formula  symmetry  system  method  remark  result
Al2AsSb  P-4m2  Pd(i), an ordered alloy, with the pure elements as reservoirs  HSE  a lower state may be missing; a hybrid suits this metal reservoir poorly; not checked against measurements  formation energy with the Fermi level at midgap 0.07 eV; favored charge state for the Fermi level at the gap center 0.00 e; formation energy at the VBM for charge state +1 -0.17 eV; formation energy at the VBM for charge state 0 0.07 eV
hafnium zirconium oxide HfZrO4  Pc  La(Zr)-La(Hf), polar orthorhombic phase, Hf and Zr in alternate (001) planes, charge -1, spin 1/2, about C1 symmetry, nucleus: La with 8 O at 2.22 to 3.00 Å, part of the defect, 6.36 Å from the atom with the most spin  r2SCAN on HSE06 geometries  this charge is never the stable one; the defect's images may have set the spin's place; the isotropic part lacks core polarization  ¹³⁹La isotropic hyperfine coupling constant -0.56 MHz; anisotropic ¹³⁹La hyperfine coupling constant b (A∥ = a + 2b) 0.18 MHz
amorphous 1:2:1 indium-gallium-zinc oxide  -  O atom (bonded to 2 In and 1 Ga at 1.86 to 2.19 Å), defect-free, quenched sample 8  r²SCAN  such values missed their lab check; a learned potential made the glass; the sign means little, as η is near 1  electric quadrupole coupling constant C_Q of the O-17 nucleus -4.53 MHz; electric-field-gradient (EFG) asymmetry η 0.94
interstitial C near the interface of amorphous HfO2 on amorphous InGaZn4O7  -  1.7 Å into the amorphous InGaZn4O7 from interface 2, bonded to 3 O at charge +4, bonded to 2 O + 1 Zn at charge +2  HSE  one site in one model; one charge is only metastable; not converged with the cell's size; this method missed its lab check; includes rebonding  mass-weighted structural difference between the equilibrium geometries in charge states +4 and +2 19.8 amu^½ Å
SiO2(101) (α-cristobalite, 4.9 OCH3 nm⁻²)  -  O atom (in HO2; bonded to H and O; donating an H bond to O) of reacted O2 (turned into HO2 (with H from the slab, on C)), coverage 0.61 per nm²  HSE06 ΔSCF on r2SCAN+rVV10 geometries  not checked against measurements; other products may be lower; less sure, as electrons probably drifted into a level that the hole pulls down  O 1s binding energy shift relative to O bonded to 2 H in gas-phase H2O -1.60 eV
amorphous ternary oxide containing indium and zinc in a mole ratio of 1 to 1  -  Zn atom (neighbours O at 1.99, 2.01, 2.03 and 2.08 Å; nearest metal Zn at 2.96 Å; 2.26 Å from the defect) at interstitial H (charge +1; as a hydroxyl; nearest metals Zn at 2.3 Å, Zn at 2.3 Å, Zn at 2.6 Å, In at 2.6 Å and In at 2.8 Å)  LAK ΔSCF on r2SCAN geometries  not checked against measurements; a learned potential made the glass; without the cell's charged background, about 0.2 eV higher per unit of positive charge  Zn 2p BE shift vs. mean Zn BE of the defect-free film 0.49 eV
amorphous 3:1:1 indium-gallium-zinc oxide  -  O atom (bonded to 2 In, 1 Ga and 1 Zn at 1.92 to 2.31 Å), defect-free, quenched sample 7  HSE06 on r2SCAN geometries  such values missed their lab check; a learned potential made the glass  electric quadrupole coupling constant C_Q of the O-17 nucleus 2.08 MHz
an antiparallel bilayer of CdI2-type ZnCl2 on HfS2 with its upper layer shifted 5/6 of the cell's long diagonal from AbC CbA stacking  -  sites lettered from the bottom, anions in capitals, strained to a common lattice, AbC AcB is at 1/3  r2SCAN+rVV10  not checked against measurements  E_tot − E_tot(AbC AcB stacking) 38.11 meV per unit cell; vdW gap d_vdW (atomic plane to atomic plane) 3.412 Å; ΔV (top vacuum − bottom vacuum) 77.1 mV
hydroxylated wurtzite ZnO(0001) (5.6 bridging OH/nm²)  -  surface Zn atom (bonded to 3 O, and to Cl of the adsorbate; 1.3 Å below the adsorbate-free surface's top heavy atom) beside reacted SiH2Cl2 (split into ClH2Si (on O) and Cl (on Zn)), coverage 0.92 per nm²  r2SCAN+rVV10  the slab has an unscreened polarization field; other products may be lower  Zn–O bond length 1.95 Å; d(Zn–Cl_ads) 2.38 Å
(001) silicon with a nitrided SiO2 dielectric  -  Si atom (bonded to 1 N at 1.75 Å, 1 S at 2.16 Å and 2 Si at 2.34 to 2.36 Å; bonded to the added S; 1.2 Å into the Si from the interface) at a regular Si-Si bond with added S (charge 0; 0.9 Å into the Si from the interface) in a stack  HSE06 ΔSCF  atoms' shifts narrowly missed their lab check; one small model of the interface; the frozen core made Si's shifts 12% too large in test molecules  EB(Si 2p, with defect) − EB(Si 2p, same atom without defect) 0.38 eV
4% biaxially stretched free-standing 2H-MoS2 monolayer containing one molybdenum monovacancy  -  -  dielectric-dependent range-separated hybrid r2SCAN  a charge is only barely stable; such values missed their lab check  E(+1/0) - E_VBM 0.10 eV; E_CBM - E(+1/0) 1.66 eV; position of the +1/0 defect transition level relative to E_vac -6.26 eV
α-OSn  -  v(O)-N(O), charge -1, atom: Sn with 1 N at 2.15 Å and 2 O at 2.27 to 2.32 Å, 2.2 Å from the defect  HSE06 ΔSCF on r2SCAN geometries  such values missed their lab check, which had only other elements  Sn 3d core-level shift (CLS) referenced to the ideal bulk crystal -0.83 eV
amorphous 1:4:1 indium-gallium-zinc oxide  -  O atom (bonded to 1 In and 2 Ga; 2.61 Å from the defect) at an O vacancy with one H 2.6 Å away (charge -1; as H on metal; the missing O was bonded to 1 In and 2 Ga; the metals nearest to the vacant site are Ga at 1.4 Å, In at 1.9 Å, Ga at 2.1 Å, Zn at 3.1 Å and Ga at 3.4 Å)  r²SCAN  such values missed their lab check; a learned potential made the glass; metals trap two of the electrons, and in HSE06 such forms are almost never as stable as charge +1  electric quadrupole coupling constant C_Q of the O-17 nucleus 6.23 MHz; electric-field-gradient (EFG) asymmetry η 0.56
amorphous InGaZnO4 with 6.9 OH/nm²  -  band of the symmetric W-O stretch of O bonded to Ga and W (mixed with the Ga-O stretch of O bonded to Ga and W; one mode per cell) at the reacting site after the step O-H* + O-WF5* → (O)2WF4* + HF (earlier: WF6 binds at O-H and loses F as HF), 1.2 nm² cell  r2SCAN+rVV10  one small patch, and a learned potential made the glass; the product may have lower forms  mean bond distance of the stretching bonds 1.817 Å; Cartesian spring constant between the bonded atoms along the internuclear axis 26.7 eV/Å²; weight of the assigned motion in the band 57 %
anatase TiO2  I41/amd  Mn on Ti's site, charge 0, spin 3/2, about D2d symmetry, nucleus: Ti with 6 O at 1.91 to 1.99 Å, 3.02 Å from the atom with the most spin, mean of 4 alike  r2SCAN on HSE06 geometries  hardly checked against measurements for such a metal; in a test radical the isotropic part was over 25% off the all-electron value  isotropic part of the ⁴⁷Ti hyperfine tensor -1.63 MHz; ⁴⁷Ti anisotropic hyperfine coupling b (A∥ = a + 2b) -0.24 MHz
N on O's site with added H near the interface of amorphous SiO2 on amorphous InGaZnO4 (model 2)  -  3.5 Å into the amorphous InGaZnO4 from interface 2  HSE  one site in one model; the passivant doesn't stay bonded at the defect; its depth differs with its charge  spin-only total magnetic moment of the supercell, charge state +3 1 μ_B; largest Hirshfeld atomic magnetic moment, on N, in charge state +3 0.61 μ_B